Computed values

Task: estimate the PBEsol result for cubic Ag32PdSc31 (Im-3m).
Answer: rigidity modulus 28 GPa and Young's modulus E 75 GPa

Task: estimate the r2SCAN+rVV10 result for the point defect V_Sn^{×} in hexagonal AsKSn (P6_3mc).
Answer: M_tot(with vacancy) − M_tot(pristine) 1.24 μB

Task: estimate the r2SCAN+U result for a (111)-oriented surface of orthorhombic divanadium trioxide (Ibca) (on: cation) (remark: with the H2O split).
Answer: E_ads (H2O, metal/metalloid ion site) -1.35 eV and cation-site adsorption energy of H2O relative to that of NH3 -0.23 eV

Q: What does r2SCANh give for rhombohedral Cd2HgO3 (R-3m)?
A: The E_form is -0.96 eV per atom.